Calculations on cubic MgCd$_3$Te$_4$ (space group P$\bar{4}$3m) with r2SCAN+rVV10 yield a bulk modulus of 42 GPa.